First-principles data

According to HSE06, SnGeSi (P-3m1) (+1.8% shear strain between [11-20] and [1-100]) has a lowest optical phonon at the zone centre (negative if imaginary) of 44.69 cm⁻¹.
According to SevenNet-0 (machine-learned potential), Mn3Co (No. 194) has a lowest optical phonon at the zone centre (negative if imaginary) of 72.51 cm⁻¹.
According to GGA-PBEsol, MgAl2Se4 (No. 121) ((001) in-plane biaxial strain of +3%, no out-of-plane cell relaxation) has a lowest optical phonon at the zone centre (negative if imaginary) of 88.69 cm⁻¹, a mean electronic relative permittivity of 5.606, a long-wavelength refractive index (mean over directions) of 2.368 and a birefringence (extraordinary less ordinary index) of -0.097.
According to PET-OMat-S (machine-learned potential), ZrTi2Pt3Si3 (No. 156) has a lowest optical phonon at the zone centre (negative if imaginary) of 72.39 cm⁻¹.
According to HSE06, Na2HgSiS2Se2 (Fmm2) has a lowest optical phonon at the zone centre (negative if imaginary) of 31.30 cm⁻¹.
According to GGA-PBEsol, Pd3Cu2Ge (No. 65) (under uniaxial strain of -1% in the [010] direction) has a lowest optical phonon at the zone centre (negative if imaginary) of 95.06 cm⁻¹.
At the GGA-PBEsol level, ScHfCo4 (No. 216) shows a lowest optical phonon at the zone centre (negative if imaginary) of 134.0 cm⁻¹, an electron-phonon coupling constant λ of 0.288 and an electrons' mean free path at 300 K of 3.433 nm.
According to PET-OMat-S+D3(BJ) (machine-learned potential), Hf3Zr2S6Se4 (No. 156) (P = 0.5 GPa) has a lowest optical phonon at the zone centre (negative if imaginary) of 16.62 cm⁻¹.
According to GGA-PBEsol, CaB2ZrS3O3 (No. 1) has a lowest optical phonon at the zone centre (negative if imaginary) of 93.56 cm⁻¹, a mean electronic relative permittivity of 5.478 and a long-wavelength refractive index (mean over directions) of 2.340.
At the HSE06+D3(BJ) level, In3GaSe2S2 (No. 160) ((0001) biaxial strain, ε = -1%) shows a lowest optical phonon at the zone centre (negative if imaginary) of 23.20 cm⁻¹.
At the r²SCAN level, Mg3N2 (R-3c) (-1% uniaxial strain along [0001]) shows a lowest optical phonon at the zone centre (negative if imaginary) of 231.2 cm⁻¹, a mean lattice thermal conductivity at 300 K of 16.90 W/(m K), a lattice thermal conductivity across the c axis at 300 K of 16.43 W/(m K), a lattice thermal conductivity along the c axis at 300 K of 17.83 W/(m K) and a mean lattice thermal conductivity at 300 K with a single isotope of each element of 17.70 W/(m K).
At the PET-OMat-S (machine-learned potential) level, CaMgAgEu (No. 216) (remark: not the ground state) shows a lowest optical phonon at the zone centre (negative if imaginary) of 58.98 cm⁻¹.